Simulation summary

## Na2Pd3O4 in Immm, -2% uniaxial strain along [001]
r2SCAN+D3(BJ) results
calculated band gap Eg: 0.63 eV

## monoclinic VTaC (vanadium tantalum carbide) in P2₁/m, at the lattice parameters of TiTaC
r2SCAN meta-GGA results
electron-phonon coupling constant λ: 0.228
electron MFP at room temperature: 8.143 nm

## CdB2SiO6 in R-3, on the lattice of CdB2GeO6
r2SCAN meta-GGA results
lowest optical phonon frequency at Γ (imaginary shown as negative): 124.6 cm^-1
average electronic part of the relative permittivity: 3.290
polarization-averaged long-wavelength refractive index: 1.814
birefringence (ne − no): -0.093

## monoclinic RbLiZnS₂ (rubidium lithium zinc sulfide) in C2/c, +4.5% biaxial strain in (100), no Poisson relaxation
PET-MAD-S 1.6 (machine-learned potential) results
total energy per atom referenced to zero strain: 21.93 meV per atom
mean in-plane stress σ∥ (positive = tensile): 3.189 GPa

## trigonal K₃Ta₂BiO₉ (potassium tantalum bismuth oxide) in P3̄m1, +2.25% biaxial strain parallel to (0001)
r2SCAN meta-GGA results
remark: without LO-TO splitting
top zone-centre optical mode: 841 cm^-1

## tetragonal Co₈B₃C in P422
SevenNet-l3i5 (machine-learned potential) results
lowest optical phonon frequency at Γ (imaginary shown as negative): -349.1 cm^-1

## cubic cesium auride oxide in Pm3̄m
DFT-LDA results
longitudinal wave speed cL in a polycrystal: 2.216 km/s
shear sound speed (polycrystalline): 1.042 km/s
θD from the mean sound velocity: 106.9 K

## orthorhombic HgSiS in Pmn2₁
sX-LDA results
calculated band gap Eg: 0.00 eV

## tetragonal InAl₄P₅ (indium aluminum phosphide) in I4̄
DFT-LDA results
atomic volume: 20.8 Å³/atom

## monoclinic Ga₂SSe₂ in Cm
AFQMC results
cohesive energy (E_coh): 3.573 eV/atom

## NaBaLaCl6 in P3
r2SCAN meta-GGA results
calculated band gap Eg: 4.30 eV

## tetragonal BeMg₂ZnTe₄ (beryllium magnesium zinc telluride) in P4̄2m
r2SCAN0 results
calculated band gap Eg: 3.69 eV